aluminium diboride (AlB2) in P6/mmm, substitutional palladium impurity at the aluminum site (Pd_Al), 1 in 24 | r2SCAN+rVV10 | density of states within about 0.4 eV of the Fermi level: 0.128 states/eV per atom
MgCdZnO3 in P2/m, neutral vacancy on the oxygen sublattice (V_O) (next to 2 Cd and 4 Mg), 24-atom cell, from the pure elements | HSE06 (remark: doubtful: it includes the strain energy of another functional's geometry) | formation energy: 4.19 eV
LaIn2BiSe4 in P2/m, substitutional sulfur impurity at the selenium site (S_Se) (next to 2 Bi, 3 In and 1 La), 1 in 16 | LDA (remark: doubtful: it includes the strain energy of another functional's geometry) | substitution energy: -0.08 eV
TeSe2 in R-3m, two-dimensional (2D) nanosheet, 5 layers | optPBE-vdW | ionization energy: 5.77 eV